At the HSE level, a Ni<sub>3</sub>Sc<sub>2</sub>Y(110) slab (P4/mmm) (film thickness 6.8 Å) shows a work function of 3.39 eV.
At the r2SCAN+rVV10 level, a Ru<sub>5</sub>Nb(100) slab (Cmmm) (film thickness 7.6 Å) shows a work function of 4.64 eV.
At the r²SCAN level, the (110) surface of Sr2P (Fd-3m) (11.0 Å film) shows a work function of 2.70 eV.
According to GGA-PBEsol, the point defect V<sub>Hf</sub><sup>0</sup> in a sheet of PtHfSe<sub>2</sub>Te<sub>2</sub> (36-atom host supercell) has a work function of 5.05 eV.